First-principles data

## Ni2SiO4 (space group Fd-3m, #227)
r2SCAN+U, with HSE06's ε∞ results
highest vibration at Γ, with the longitudinal shift: 948 cm⁻¹